Calculations on (01-12) cleavage through a layer of interstitial H in aluminum oxide [R-3c] (corundum-type structure, 2.05 H per nm² or 1 per 2 primitive cells of the plane, neutral cell, cut between atomic planes 1.35 Å apart, with O outermost on both sides) with r2SCAN meta-GGA yield a cohesive stress at a rigid separation of 2.2 Å of 3.64 GPa.
Calculations on cleavage on the (110) plane of BeTe [F-43m] (cut between atomic planes 2.00 Å apart, with Be and Te outermost on both sides) with r2SCAN meta-GGA yield a cohesive stress at a rigid separation of 0.15 Å of 6.15 GPa, a cohesive stress at a rigid separation of 0.3 Å of 9.67 GPa, a cohesive stress at a rigid separation of 0.45 Å of 11.3 GPa, a cohesive stress at a rigid separation of 0.6 Å of 11.7 GPa, a cohesive stress at a rigid separation of 0.8 Å of 10.9 GPa and a cohesive stress at a rigid separation of 1.05 Å of 8.94 GPa.
With r2SCAN meta-GGA, we obtain for brittle cleavage parallel to the (0001) crystallographic plane of zinc sulphide [P63mc] (wurtzite, cleaved between planes 2.34 Å apart, Zn-terminated on one face and S-terminated on the other) a cohesive stress at a rigid separation of 0.15 Å of 9.44 GPa, a cohesive stress at a rigid separation of 0.3 Å of 14.3 GPa, a cohesive stress at a rigid separation of 0.45 Å of 16.4 GPa, a cohesive stress at a rigid separation of 0.6 Å of 17.2 GPa, a cohesive stress at a rigid separation of 0.64 Å of 17.0 GPa and a cohesive stress at a rigid separation of 0.8 Å of 16.8 GPa.
Calculations on brittle cleavage parallel to the (0001) crystallographic plane of silicon [P63/mmc] (lonsdaleite structure, fracture between atomic layers separated by 2.37 Å) with r2SCAN meta-GGA yield a cohesive stress at a rigid separation of 0.15 Å of 12.7 GPa, a cohesive stress at a rigid separation of 0.3 Å of 19.2 GPa, a cohesive stress at a rigid separation of 0.45 Å of 22.1 GPa, a cohesive stress at a rigid separation of 0.6 Å of 22.9 GPa, a cohesive stress at a rigid separation of 0.8 Å of 22.0 GPa and a cohesive stress at a rigid separation of 1.05 Å of 19.6 GPa.
With r2SCAN meta-GGA, we obtain for brittle cleavage parallel to the (101) crystallographic plane of titanium trialuminide [I4/mmm] (D0₂₂ structure, separated between atomic planes 0.87 Å apart, Al outermost on both halves) (remark: r2SCAN probably overstates the clean faces' magnetism) a cohesive stress at a rigid separation of 1.05 Å of 22.5 GPa, a cohesive stress at a rigid separation of 1.4 Å of 16.3 GPa, a cohesive stress at a rigid separation of 1.9 Å of 9.34 GPa, a cohesive stress at a rigid separation of 2.6 Å of 4.05 GPa and a cohesive stress at a rigid separation of 3.6 Å of 1.25 GPa.